Computed values

r²SCAN gives NaRbO2 (space group Imm2) a ΔHf of -1.12 eV/atom.